{"compound": "hexagonal Ti5Si3", "system": "DFT-r2SCAN optimised crystal structure", "method": "LAK", "ballistic conductance per unit area across the (0001) plane [×10¹⁵ S/m²]": 0.402, "ballistic conductance per unit area across the (10-10) plane [×10¹⁵ S/m²]": 0.278, "ballistic conductance per unit area across the (11-20) plane [×10¹⁵ S/m²]": 0.276, "ballistic conductance per unit area across the (10-11) plane [×10¹⁵ S/m²]": 0.378}
{"compound": "one Ru atom on free-standing monolayer h-BN with a V_B + 3 O complex (single B vacancy, 3 rim atoms replaced by O)", "system": "at the first-order saddle point of the penetration path", "method": "r²SCAN+rVV10", "shortest Ru-N distance [Å]": 2.33, "ΔE_def(sheet) [eV]": 3.07}
{"compound": "gas-phase reaction TiCpH(NMe2)2 → TiCp(NMe2) + HNMe2", "method": "ωB97M(2)//PBE0-D3(BJ)", "remark": "not checked against measurements; the saddle lies below the separated products; the program warned about an electronic state; the products need a change of spin", "ΔH^‡(298 K), single step [kJ/mol]": 172.0}
{"compound": "the gas-phase reaction B(NHMe)3 → BH(NHMe)2 + HN=CH2", "method": "ωB97M-V//PBE0-D3(BJ)", "remark": "not checked against measurements", "ΔH^‡(298 K), single step [kJ/mol]": 317.0, "ΔG^‡ for one step at 298 K, 1 bar [kJ/mol]": 321, "ΔG^‡ for one step at 500 K, 1 bar [kJ/mol]": 324, "ΔG^‡ for one step at 700 K, 1 bar [kJ/mol]": 327}
{"compound": "CuAl2", "space_group": "I4/mcm", "system": "Ta diffusion via vacancies, substitutional on the Al site, paired with V_Al", "method": "PBEsol on r²SCAN geometries", "remark": "not checked against measurements; activation energies built on it missed their lab check", "migration barrier within the (110) plane [eV]": 1.41, "upper bound on the migration barrier for three-dimensional diffusion [eV]": 3.09, "E_saddle,max (solute hops) − E_min (solute–vacancy pair) [eV]": 1.41}
{"compound": "bare h-La2O3(0001)", "system": "Si atom (in C3H9Si; bonded to 3 C, and to O of the surface) of the adsorbed product of the step SiMe3(NMe2) → SiMe3* + NMe2*, coverage = 0.83/nm2", "method": "PBEsol ΔSCF on r²SCAN+rVV10 geometries", "remark": "not checked against measurements; the product may have lower forms; a little less sure, as it converged slowly", "EB(Si 2p3/2) − EB(Si 2p3/2, Si bonded to N and 3 C in SiMe3(NMe2) gas) [eV]": -0.50}
{"compound": "aqueous speciation reaction [ZrCl(OH)3(H2O)2] + Cl⁻ + H⁺ = [ZrCl2(OH)2(H2O)2] + H2O", "method": "ωB97M-V/SMD//B3LYP-D4 with no outer waters and a literature proton hydration energy", "remark": "not checked against measurements, and ωB97M-V/SMD's mean absolute error on binding constants is 8.1 log units", "common logarithm of the reaction equilibrium constant at 25 °C": 6.2, "ΔrG⦵(25 °C) [kJ/mol]": -35.5}
{"compound": "diamond (C)", "system": "Ge_C, charge q = 0, n_def = 1×10²⁰ cm⁻³", "method": "PBEsol (partly with r²SCAN force constants) + T-matrix and Boltzmann transport", "remark": "the same calculation in r2SCAN missed its lab check", "avg. phonon-defect scattering rate (ΔM only, f = 4 THz) [ns⁻¹]": 1.6, "avg. phonon-defect scattering rate (ΔM only, f = 6 THz) [ns⁻¹]": 15, "avg. phonon-defect scattering rate (ΔM only, f = 8 THz) [ns⁻¹]": 150, "avg. phonon-defect scattering rate (ΔM only, f = 12 THz) [ns⁻¹]": 200, "avg. phonon-defect scattering rate (ΔM only, f = 16 THz) [ns⁻¹]": 71, "avg. phonon-defect scattering rate (ΔM only, f = 24 THz) [ns⁻¹]": 78}
{"compound": "gas-phase reaction ZnCl(NiPr2) → ZnHCl + iPrN=CMe2", "method": "CCSD(T)//PBE0-D3(BJ)", "remark": "not checked against measurements", "reaction enthalpy change, ΔH_rxn (298 K) [kJ/mol]": 101.1}
{"compound": "Y_Hf–V_O complex at the 180° (110) domain wall in orthorhombic Pca2_1 Hf0.5Zr0.5O2", "system": "with the tetragonal pattern reversed and the polar layers in register, cations ordered in planes that alternate along c, charge +1, defect at (0, 0, 0) and (0.25, -0.25, -0.25) of the non-polar parent's cell, 3-fold O site, one defect per 74 Å² of wall, wall moving with oxygen crossing the cation plane", "method": "LDA on r²SCAN+rVV10 geometries", "remark": "not checked against measurements; depends on the cell's width", "pristine-wall migration barrier for the same area of wall [eV]": 0.257}
{"compound": "MoSi2", "space_group": "I4/mmm", "system": "Li_Mo, chemical potentials bounded by the elemental phases or spontaneous vacancy formation, competing compounds not considered", "method": "optB86b-vdW on r²SCAN geometries", "remark": "not checked against measurements; may not be converged with the cell's size", "defect formation energy of dissolved Li, Mo-rich chemical potentials, bulk Li reference [eV]": 2.56, "defect formation energy of dissolved Li, Si-rich chemical potentials, bulk Li reference [eV]": 1.18}
{"compound": "adsorbed MoO2Cl on Mo(110) with preadsorbed O at 8.0 atoms/nm²", "system": "1.12 nm² surface supercell", "method": "rev-vdW-DF2", "remark": "the layer rearranges into a higher form than its reference, and a lower one may exist", "net adsorbate charge (Bader partitioning of the electron density) [e]": -1.17, "work-function difference between the surface with and without the adsorbate [eV]": -0.12, "largest harmonic frequency of the adsorbed species [1/cm]": 741}